DFT (r2SCAN) gives a (112) slab of Ga2Mn5Si (I4/mmm, #139) a work function φ of 4.23 eV. DFT (r2SCAN) predicts that tetragonal CuZr2 has a clean-limit London penetration depth (r2SCAN, with any spin-orbit correction) of 63 nm, a clean-limit coherence length (r2SCAN, with any SOC correction) of 727 nm, a r2SCAN λ⟨ω²⟩ with spin-orbit correction where applied of 93 meV² and a logarithmically averaged phonon energy ħω_log of 9.7 meV.